{"compound": "thermal ALD of RuSi on Ru/Si-terminated CsCl-type RuSi(110) from Ru(dmbd)(CO)3, then SiH4", "system": "doses: 10 Pa for 2 s then 100 Pa for 10 s, with 5 s purges, dmbd: 2,3-dimethylbutadiene", "method": "a mean-field microkinetic model on r2SCAN+rVV10//rev-vdW-DF2 (worse than guessing on published processes)", "remark": "this model missed its lab check; growth from the precursor alone may be false; the model has no sink for the precursor's carbon, so any that stays limits growth; no growth of RuSi, with solid SiC favoured; that may be false, as this functional puts deposition too far uphill; not yet steady", "net Ru deposition per ALD cycle at 300 °C [atoms/nm²]": 0.013, "net Si deposition per ALD cycle at 300 °C [atoms/nm²]": 0.019}
{"compound": "SiOCN (amorphous, 11 at% H, model formula Si40O40N18C10H14)", "system": "reaction Si-N + HCl → Si-Cl + H-N of one molecule with one Si-N bond, at one 1.72 Å bond picked for a low transition state, with the attacked Si bonded to 1 O and 3 N, and the leaving N to 1 H and 2 Si at angles of 116° and 116° to the bond", "method": "transition-state theory on r2SCAN+rVV10", "remark": "not checked against measurements; the glass is a bond-switching model; the highest of 2 saddles; the attacked bond doesn't fully break; no tunnelling or back reaction", "base-10 logarithm of the ZPE-inclusive rate prefactor in s⁻¹ at 25 °C": 13.0, "log10 of the reaction rate constant k in s⁻¹ at 400 °C, starting from the molecular precursor state beside the bond": 12.5, "common logarithm of the rate per bond in s⁻¹ at sorption equilibrium with 1 bar of gas at 400 °C": 9.8, "base-10 logarithm of the ZPE-inclusive rate prefactor in s⁻¹ at 400 °C": 13.0, "log10 of the reaction rate constant k in s⁻¹ at 900 °C, starting from the molecular precursor state beside the bond": 12.7, "common logarithm of the rate per bond in s⁻¹ at sorption equilibrium with 1 bar of gas at 900 °C": 8.6}
{"compound": "missing oxygen atom in amorphous Ga-Zn oxide with an Ga-to-Zn atomic ratio of 5:1", "system": "174-atom sample no. 1", "method": "HSE06 (relaxed in HSE06) + transition-state theory with r2SCAN prefactors", "remark": "a learned potential made the glass; not checked against measurements; corrected for the glass's own relaxation; a lower path may be missing", "defect diffusivity at 100 °C in charge state +2, as log10(D in cm²/s)": -27.6, "defect diffusivity at 200 °C in charge state +2, as log10(D in cm²/s)": -22.1, "defect diffusivity at 300 °C in charge state +2, as log10(D in cm²/s)": -18.5, "defect diffusivity at 400 °C in charge state +2, as log10(D in cm²/s)": -16.0}
{"compound": "pseudomorphic In0.5Ga0.5As on InP(001)", "system": "P atom (bonded to 4 In at 2.55 to 2.56 Å; 2.3 Å into the InP from the interface) in a stack", "method": "PBEsol ΔSCF on HSE06 geometries", "remark": "atoms' shifts narrowly missed their lab check; one small model of the interface; the alloy is an ordered stand-in", "P 2p binding energy shift relative to the average inside the InP layer [eV]": -0.01, "P 2p core-level shift in the initial-state approximation, referenced to the mean line inside the InP [eV]": 0.01, "P 2p final-state shift vs. the mean BE inside the InP layer [eV]": -0.02}
{"compound": "aqueous [Cu(C2HO4)(H2O)5]⁺ ion", "system": "octahedral, doublet, ligand bound by 1 carboxyl O, protonated at carboxyl O; ligand, in any protonation state: oxalate", "method": "ωB97M-V/SMD//B3LYP-D4 with no outer waters", "HOMO level [eV]": -10.480, "E_LUMO (possibly a diffuse state) [eV]": -0.905, "continuum-model energy of solvation [kJ mol⁻¹]": -411.4, "magnitude of the dipole moment with the center of mass as origin [D]": 21.48}
{"compound": "isolated neutral S–Ag atom pair", "system": "lowest electronic state found, head-on collision, by centre-of-mass energy", "method": "scalar-relativistic MP2", "remark": "not checked against measurements", "r_min at 1000 eV [angstrom]": 0.556, "r_min at 3000 eV [angstrom]": 0.3796}
{"compound": "cyclo-C(CH2CH3)CH2CH2CH2CH adsorbed on Ru(10-15)", "method": "detailed balance with unit sticking on r2SCAN+rVV10//rev-vdW-DF2", "remark": "the same calculation in rev-vdW-DF2 missed its lab check on binding energies", "log10 of the rate constant for desorption in s⁻¹ at 200 °C": -9.3, "log10 of the rate constant for desorption in s⁻¹ at 300 °C": -4.5, "log10 of the rate constant for desorption in s⁻¹ at 400 °C": -1.1}
{"compound": "isolated Ru adatom on 2 ML of pseudomorphic Ru on Cu(111)", "method": "PBEsol", "remark": "not checked against measurements; a lower route may have been missed; the adatom is partly embedded, or the surface buckles under it; probably depends on the cell's size; functionals disagree on its spin; the added element's arrangement is assumed", "E_a for hopping along the fast-diffusion direction [eV]": 0.682}